At the optB86b-vdW level, $\mathrm{Sn_{In}}$ in Pd$_{5}$InSe (space group P4/mmm, #123) (1 in 4) (remark: doubtful: it includes the strain energy of another functional's geometry) shows a substitution energy of -0.02 eV.

At the vdW-DF2 level, Mg$_{8}$LaZn$_{4}$ (space group I4/mmm, #139) (remark: doubtful) shows a density of states within about 0.4 eV of the Fermi level of 0.382 states/eV per atom.